Calculated properties

RPBE//r2SCAN+rVV10 gives the reaction SiH2Cl2(g) → SiH2Cl* + Cl* (dissociative adsorption; the two halves go to the two atoms of one dimer) at whichever two nearby dimer atoms give the lowest path (bare Si and bare Si) on clean Ge(001)-(2×1) with a top layer of Si (2.56 nm² slab cell) (remark: not checked against measurements) an adsorption energy before reaction (negative if bound) of 0.16 eV, a reaction energy relative to the separated reactants of -1.52 eV and a best-site reaction energy, separated reactants to product (best of the sites found) of -1.51 eV.
RPBE//r2SCAN+rVV10 predicts that the reaction Si3H8(g) + H* → Si2H5* + SiH4(g) (exchange with a surface group; the molecule's Si atom gives one of its own H atoms to the leaving group, and takes the surface's) at a surface Si atom on hydrogen-terminated Si(001)-2×1 surface (2.36 nm² slab cell) (remark: not checked against measurements) has an adsorption energy before reaction (negative if bound) of 0.43 eV, a net reaction energy including product desorption, from separated reactants to separated products of 0.10 eV, an E(adsorbed products) − E(separated reactants), before desorption of 0.33 eV and an energy of desorption of the gaseous product of -0.23 eV.
RPBE//r2SCAN+rVV10 gives the etch step H(g) → H (on its neighbour Ge), with none of the surface's bonds parted (the first reaction of H• near the Ge-Ge back bond of (*Ge)3GeCl) on Ge(111) covered by 1 ML Cl (one per top Ge atom) (lateral cell area of 1.25 nm²) (remark: not checked against measurements) an adsorption energy before reaction (negative if bound) of 0.07 eV and a reaction energy from the separated reactants to the product of -0.16 eV.
RPBE//r2SCAN+rVV10 predicts that the etch step Br2(g) → Br (on 1 Al and 1 N) + Br (on 1 Al) (Br2 breaking its Br-Br bond) on bare AlN(10-10) (0.93 nm² cell) (remark: not checked against measurements) has a reactant adsorption energy (negative if bound) of -0.94 eV and a reaction energy from separated reactants to product of -1.70 eV.
r2SCAN+rVV10 gives the ligand transfer F* + SiCl2(CH3)2 → Cl* + SiFCl(CH3)2, which hands Cl to a top Zr atom (originally bonded to 6 F) on ZrF4(100) in the β phase (lateral cell area of 1.54 nm²) (remark: not checked against measurements) an adsorption energy before reaction (negative if bound) of -0.89 eV, a reaction energy ΔE = E(separated products) − E(separated reactants) of -0.22 eV, an energy of the adsorbed products relative to the separated reactants, before desorption of -0.91 eV and a ΔE_des of the gaseous product of 0.69 eV.
r2SCAN+rVV10 gives the etch step (*O)2SiF2 + H2S(g) → (*O)SiF2(SH) + *OH (H2S breaking the Si-O back bond; once the site has reacted with 1 HF) on amorphous SiO2 with a surface OH density of 4.1 nm⁻² (reacting Si: initial d(Si-F) = 1.57, 1.58 Å, d(Si-O) = 1.60, 1.61 Å, 1.61 Å bond broken, 1.45 nm² supercell) (remark: not checked against measurements; one patch of a glass that a learned potential made; one site of one small amorphous model; the surface is metastable, as it has a lower form) a reactant adsorption energy (negative if bound) of -0.40 eV, a reaction energy from separated reactants to product of 0.29 eV and an energy change on forming the product from the separated reactants at the most favourable site identified of 0.19 eV.
HSE06-D3(BJ)//r2SCAN+rVV10 predicts that the reaction PH3(g) → PH2* + H* (dissociative adsorption; PH2 goes to the Ga atom and H to the As atom) at two top atoms that surface each other across a trough (bare Ga and bare As) on clean GaAs (110) facet (1.35 nm² slab cell) (remark: not checked against measurements) has an adsorption energy before reaction (negative if bound) of -0.96 eV and a reaction energy relative to the separated reactants of -0.42 eV.
RPBE//r2SCAN+rVV10 predicts that the reaction GeH4(g) → GeH3* + H* (dissociative adsorption) at the two atoms of one dimer (bare Si and bare Si) on clean Si(001)-(2×1) with a single substitutional P in the top layer, at the nearest equivalent site not directly bonded to the reaction site (2.36 nm² slab cell) (remark: not checked against measurements) has an adsorption energy before reaction (negative if bound) of -0.01 eV and a reaction energy relative to the separated reactants of -1.86 eV.
r2SCAN+rVV10 gives the ligand transfer O* + SO2Cl2 → O-SO2Cl* + Cl*, which hands Cl to a top Sn atom (originally bonded to 5 O) on (110)-oriented rutile SnO2 with a bare surface (lateral cell area of 1.29 nm²) (remark: not checked against measurements; sensitive to the slab's thickness) an adsorption energy before reaction (negative if bound) of -1.24 eV, a reaction energy from the separated reactants to the product of -2.49 eV and a minimum ΔE_rxn over the sites sampled (separated reactants → product) of -3.05 eV.
RPBE//r2SCAN+rVV10 gives the reaction aniline → NHPh* + H* (dissociative adsorption) on clean Co(0001) (0.84 nm² slab cell) (remark: not checked against measurements) an adsorption energy before reaction (negative if bound) of 0.23 eV, a reaction energy relative to the separated reactants of 0.63 eV and a best-site reaction energy, separated reactants to product (best of the sites found) of 0.34 eV.
r2SCAN+rVV10 predicts that the ligand transfer F* + HCl → Cl* + HF, which hands Cl to a top Zr atom (originally bonded to 5 F and 3 O) on fluorinated (-111) facet of m-ZrO2 carrying 18.0 F per square nanometre (lateral cell area of 1.33 nm²) (remark: not checked against measurements; the starting site has a lower form; the surface is metastable, as it has a lower form) has an adsorption energy before reaction (negative if bound) of -0.38 eV.
HSE06-D3(BJ)//r2SCAN+rVV10 gives the etch step (*N)2(*NH)SiCl + HCl(g) → (*N)2SiCl2···*NH2 (HCl adding across the Si-N back bond (to *NH)) on β-Si3N4(0001) with 6.0 Cl and 6.0 NH per nm² (1.50 nm² cell) (remark: not checked against measurements) a reactant adsorption energy (negative if bound) of -0.19 eV and a reaction energy from separated reactants to product of 1.72 eV.
r2SCAN+rVV10 predicts that the reaction AsH2C(CH3)3(g) → AsHC(CH3)3* + H* (dissociative adsorption; AsHC(CH3)3 goes to the In atom and H to the P atom) at the two atoms of one dimer (bare In and bare P) on clean InP(001)-2×4 with mixed dimers (2.77 nm² cell) (remark: not checked against measurements) has an adsorption energy before reaction (negative if bound) of -0.91 eV and a reaction energy relative to the separated reactants of -1.14 eV.
RPBE//r2SCAN+rVV10 gives the reaction SiH4(g) → SiH3* + H* (dissociative adsorption) at the two atoms of one dimer (bare Si and bare Si) on clean Si0.25Ge0.75(001)-(2×1) (2.51 nm² slab cell) (remark: not checked against measurements; one random arrangement of the alloy) an adsorption energy before reaction (negative if bound) of 0.07 eV and a reaction energy relative to the separated reactants of -1.60 eV.
RPBE//r2SCAN+rVV10 predicts that the etch step SF6(g) → 3 F (each on 1 Ir) + SF3 (near the surface, with no covalent bond to it), where the SF3 is held as a cation (SF6 breaking its S-F bond) on clean Ir(111) (lateral cell area of 1.02 nm²) (remark: not checked against measurements) has an adsorption energy before reaction (negative if bound) of 0.19 eV and a reaction energy from the separated reactants to the product of -0.61 eV.
HSE06-D3(BJ)//r2SCAN+rVV10 predicts that the reaction H(g) + H* → H2(g) (abstraction by a radical) at a surface Si atom on 4H-SiC (0001) surface with all dangling bonds capped by H (0.98 nm² slab cell) (remark: not checked against measurements) has an adsorption energy before reaction (negative if bound) of -0.01 eV, a net reaction energy including product desorption, from separated reactants to separated products of -0.58 eV, an E(adsorbed products) − E(separated reactants), before desorption of -0.64 eV and an energy of desorption of the gaseous product of 0.05 eV.
ωB97M-V//r2SCAN+rVV10 predicts that the etch step PF3(g) → F (on 1 Ti) + PF2 (on 1 O and 1 Ti) (PF3 breaking its P-F bond) on (110)-oriented rutile TiO2 with a bare surface (lateral cell area of 1.15 nm²) (remark: not checked against measurements; sensitive to the slab's thickness) has an adsorption energy before reaction (negative if bound) of -0.68 eV and a reaction energy from the separated reactants to the product of -1.77 eV.
RPBE//r2SCAN+rVV10 gives the ligand transfer F* + SiCl2(CH3)2 → Cl* + SiFCl(CH3)2, which hands Cl to a top Al atom (originally bonded to 5 F) on non-crystalline AlF3 (lateral cell area of 1.39 nm²) (remark: not checked against measurements; one site of one small amorphous model) an adsorption energy before reaction (negative if bound) of -0.20 eV, a reaction energy ΔE = E(separated products) − E(separated reactants) of -0.08 eV, an energy of the adsorbed products relative to the separated reactants, before desorption of 0.36 eV and a ΔE_des of the gaseous product of -0.44 eV.
rev-vdW-DF2//r2SCAN+rVV10 predicts that the reaction O-H* + GaMe3 → O-GaMe2* + CH4 (first ligand exchange) on hydroxylated α-Al2O3(0001) with 15.3 bridging OH/nm² (1.37 nm² slab cell) (remark: not checked against measurements) has an adsorption energy before reaction (negative if bound) of -0.98 eV, a net reaction energy including product desorption, from separated reactants to separated products of -0.98 eV, an energy of the separated products relative to the separated reactants, at the best site found of -1.35 eV, an E(adsorbed products) − E(separated reactants), before desorption of -1.16 eV and an energy of desorption of the gaseous product of 0.17 eV.
rev-vdW-DF2//r2SCAN+rVV10 gives the etch step F2(g) → F (on 1 In and 1 O) + F (on 2 In) (F2 breaking its F-F bond) on pristine bixbyite In2O3(111) (periodic slab with a lateral area of 1.78 nm²) (remark: not checked against measurements) a reactant adsorption energy (negative if bound) of -0.50 eV and a reaction energy from separated reactants to product of -2.66 eV.
rev-vdW-DF2//r2SCAN+rVV10 gives the reaction AlMe3 → AlMe2* + Me* (dissociative adsorption) on pristine TiN(100) surface (1.16 nm² slab cell) (remark: not checked against measurements; its electronic state is in doubt) an adsorption energy before reaction (negative if bound) of -1.79 eV, a reaction energy relative to the separated reactants of -0.32 eV and a best-site reaction energy, separated reactants to product (best of the sites found) of -0.63 eV.
rev-vdW-DF2//r2SCAN+rVV10 predicts that the reaction O-H* + Ti(OiPr)4 → O-Ti(OiPr)3* + iPrOH (first ligand exchange) on hydroxylated monoclinic HfO2(001), with 7.6 bridging OH per nm² (1.06 nm² cell) (remark: not checked against measurements) has an adsorption energy before reaction (negative if bound) of -2.00 eV, a net reaction energy including product desorption, from separated reactants to separated products of -1.59 eV, an energy of the separated products relative to the separated reactants, at the best site found of -1.99 eV, an E(adsorbed products) − E(separated reactants), before desorption of -2.15 eV and an energy of desorption of the gaseous product of 0.55 eV.
ωB97M-V//r2SCAN+rVV10 gives the reaction Al(CH3)3(g) + H* → Al(CH3)2* + CH4(g) (exchange with a surface group; the molecule's C atom bonds to the surface group's H atom, and the rest of the molecule stays on the surface) at a surface N atom on H-precovered GaN(000-1) (θ_H = 0.75 ML, cell area 1.05 nm²) (remark: not checked against measurements) an adsorption energy before reaction (negative if bound) of -2.38 eV, a net reaction energy including product desorption, from separated reactants to separated products of -1.68 eV, an E(adsorbed products) − E(separated reactants), before desorption of -1.90 eV and an energy of desorption of the gaseous product of 0.22 eV.
ωB97M-V//r2SCAN+rVV10 predicts that the reaction O-H* + SnCl4 → O-SnCl3* + HCl (first ligand exchange) on hydroxyl-covered β-Ga2O3(010) surface bearing 5.8 terminal and 5.8 bridging OH groups nm⁻² (1.37 nm² slab cell) (remark: not checked against measurements) has an adsorption energy before reaction (negative if bound) of -1.81 eV, a net reaction energy including product desorption, from separated reactants to separated products of -0.43 eV, an energy of the separated products relative to the separated reactants, at the best site found of -1.34 eV, an E(adsorbed products) − E(separated reactants), before desorption of -0.57 eV and an energy of desorption of the gaseous product of 0.14 eV.